Simulation summary

According to r2SCAN+rVV10, one Kr atom in amorphous Si36F8O68 representing fluorosilicate glass (SiOF) with 7 at.% F (site of lowest insertion energy in one supercell, nearest atom of the unperturbed glass 2.99 Å from its center, tightest contact Kr–F 3.12 Å) (remark: not checked against measurements; the glass is a bond-switching model) has an E_sol (vs. free gas, < 0 if bound) of -0.28 eV and a ΔZPE of dissolution of 0.01 eV.
According to HSE06 on r2SCAN geometries, interstitial Ru in amorphous La2Si2O7 (charge q = +4, EF − E_VBM = Eg/2, mean of the per-cell minimum-energy sites) (remark: not checked against measurements; a learned potential made the glass) has a formation energy with μ_Ru set to the energy of an isolated Ru atom of -1.01 eV.
According to r2SCAN+rVV10 on rescaled r2SCAN geometries, carbon at an interstitial site in Rh [Fm-3m, #225] (lowest-energy site, C coordinated by 6 Rh, relative to C in diamond) (remark: the same calculation in r2SCAN missed its lab check on heats of solution) has an E_sol (no ZPE) of 1.03 eV.
According to r2SCAN, a substitutional hafnium impurity at the silicon site in TiSi2 [Fddd, #70] (remark: not checked against measurements) has a defect formation energy of dissolved Hf, chemical potentials fixed by bulk Hf and bulk Si of 1.33 eV.